Computed values

CoRhAl4(11-20) surface (R-3m, #166), thickness t = 4.1 Å by PBE => electronic DOS in a window of about ±0.2 eV centered on the Fermi energy 0.730 states/eV per atom
WNbSe3Te (P3m1), neutral Te-on-Nb antisite, 24-atom cell, from the pure elements by rev-vdW-DF2 => energy of formation 4.24 eV
perovskite KMgF3 (Pm-3m), Na substituting for K, 1 in 7 by r2SCAN => unit-cell parameter a 3.958 Å, average nearest-neighbor distance at the 12-coordinate dopant site 2.768 Å, volume change per atom -1.005 %
NbSnSe4 (P2/m, #10) by PBE+D3(BJ) => density 6.129 g/cm3, nearest-neighbor distance averaged over all atoms 2.624 Å, unit-cell parameter a 5.835 Å, lattice constant b 3.619 Å, unit cell dimension c 6.770 Å, β angle of the conventional unit cell 91.15 deg
In2GaAs3(1 0 0) surface (Imm2, #44), thickness t = 8.4 Å by AM05 (remark: doubtful: it includes the strain energy of another functional's geometry) => surface energy σ 0.52 J/m^2
NiAs-type AlAs (P6_3/mmc, #194), neutral aluminum self-interstitial (Al_i), 72-atom supercell, As-rich conditions by r2SCAN (remark: doubtful) => energy of formation 1.44 eV
Ag2S (Cmcm), N substituting for S, 1 in 8 by MACE-MPA-0 (machine-learned potential) => substitution energy E_sub 2.77 eV
TaMo3N4 (P-3m1), (10-10) surface, 7.4 Å film by r2SCAN => work function φ 4.55 eV
Sc4InN5 (R-3m, #166), neutral nitrogen vacancy defect (VN) (site 3 of 3), 30-atom cell, μi = μi(pure element) by PBEsol => energy of formation 3.76 eV
Zr6CN5 (C2/m) by PBEsol => formation energy per atom -1.82 eV atom⁻¹
W2MoN3 (P-6m2), neutral W-on-Mo antisite, 24-atom cell, from the pure elements by PET-OMat-S (machine-learned potential) => energy of formation 0.42 eV
BaSrF4 (Pmn2_1, #31) by PBE => calculated E_gap 6.78 eV
Fe5Co2 (Fmmm, #69), biaxial ε∥ = +1.2% in (001) ∥ {110}_cubic by LDA => electronic DOS in a window of about ±0.4 eV centered on the Fermi energy 1.112 states/eV per atom, electron spin polarization in an energy window around EF -20.06 %, highest spin moment of any atom 2.564 μB
Mg3Cd2Zn3Se8 (Cmm2, #35) by HSE06@PBE => calculated widest gap in the density of states around EF 2.452 eV, calculated energy separation between the highest filled and lowest empty states 2.452 eV
TiSn3S7Se, neutral selenium on the sulfur site (SeS) (site 3 of 5) in a sheet, 36 atoms per supercell by HSE03 => ionization energy 6.88 eV
SrMgO4 (P2_1/c, #14) by PBE (remark: doubtful: it includes the strain energy of another functional's geometry) => formation energy per atom -1.71 eV atom⁻¹
TiNi5 (F-43m), neutral Ni-on-Ti antisite, 24-atom cell, Ni-rich by WC (remark: doubtful: it includes the strain energy of another functional's geometry) => energy of formation 1.56 eV
Ru(1 1 0) surface (Fm-3m, #225), thickness t = 5.3 Å by PET-MAD-S 1.6 (machine-learned potential) => surface energy σ 3.07 J/m^2
Janus SnSSe, 2D sheet, number of layers: 1 by SCAN => calculated smallest valence-to-conduction band gap at the same k-point 1.645 eV
Pb2RuTaO6 (P4/mmm, #123) by r2SCAN => electronic DOS in a window of about ±0.4 eV centered on the Fermi energy 0.211 states/eV per atom, electron spin polarization in an energy window around EF -71.24 %, highest spin moment of any atom 0.603 μB
Ge5Si7 (Cm, #8), neutral silicon vacancy defect (VSi) (site 5 of 7), 36 atoms per supercell by PBEsol => average nearest-neighbor outward relaxation at the defect site -0.257 Å, largest displacement magnitude among host-lattice atoms 0.312 Å
ZrPtGe2 (Pmn21), (100) surface, 8.2 Å film by PBE => nearest-neighbor distance averaged over all atoms 2.617 Å, z_max − z_min of the slab's atomic positions 6.585 Å, smallest interatomic separation 2.495 Å
AlYO3(11-20) surface (P3m1, #156), thickness t = 6.6 Å by LDA => ionization energy 5.02 eV
Ir3TeSe5 (Cm, #8) by r2SCAN => electronic DOS in a window of about ±0.4 eV centered on the Fermi energy 0.212 states/eV per atom, IrTe2–IrSe2 mixing energy (C2/m endmembers as reference) -3.642 meV/atom
HfN (I4/mmm, #139), neutral hafnium vacancy defect (VHf), -1% biaxial strain in the (001) plane, 32-atom supercell by PBE => electronic DOS in a window of about ±0.4 eV centered on the Fermi energy 0.276 states/eV per atom
NaMo3Se3(0001) surface (P6_3/m, #176), thickness t = 8.9 Å by PBEsol => surface energy σ 1.11 J/m^2
MgLa2TiO6(0 1 0) surface (P2_1/c, #14), thickness t = 11.1 Å by PBE => ionization energy 5.75 eV
Cu2InGaO4(10-10) surface (P-3m1, #164), thickness t = 5.4 Å by MACE-MPA-0 (machine-learned potential) => surface energy σ 0.55 J/m^2
K (Im-3m), (111) surface, 9.0 Å film by PBE (remark: doubtful) => electronic DOS in a window of about ±0.2 eV centered on the Fermi energy 1.033 states/eV per atom
Cu (Fm-3m), (111) surface, 6.3 Å film by LDA (remark: doubtful) => electronic DOS in a window of about ±0.2 eV centered on the Fermi energy 0.341 states/eV per atom
ilmenite-type ZnGeO3 (R-3), neutral Zn-on-Ge antisite, 40-atom cell, from the pure elements by MACE-MPA-0 (machine-learned potential) => energy of formation 3.49 eV
Pd3Pt2NiSi2Ge (Pm, #6) by revTPSS (remark: doubtful: it includes the strain energy of another functional's geometry) => formation energy per atom -0.67 eV atom⁻¹